DFT results

Compound & Symmetry & Theory & Formation energy per atom [eV/atom] \\
\hline
tetragonal cadmium tungsten sulfide CdWS4 & No. 88 & r2SCAN+SOC & -0.54 \\